First-principles data

DFT (PBEsol) predicts that monoclinic (P21/c) ZrO2 with Ti on 12.5% of the cation sites (clamped to the polar phase's (111) plane at -2% biaxial strain, in its own lowest orientation, one quasi-random Zr28Ti4O64 cell) (remark: not checked against measurements; the monoclinic phase is strongly distorted) has an energy difference from the polar Pca2_1 film, E − E_film(Pca2_1) of -13.9 meV per formula unit.